[r²SCAN] Cu replacing Al at the coincidence-site interface joining the (111) face of Al3Sc to the N-terminated (000-1) face of wurtzite AlN, solute occupying the most open Al site, one per 1.16 nm², surface cells matched 4:13, rotated by 13.9°, AlN strained 3.2% and 3.2% (remark: not checked against measurements; an idealized interface, with no sites tried inside the AlN): segregation energy from a substitutional site in bulk Al3Sc (negative if bound) = 0.22 eV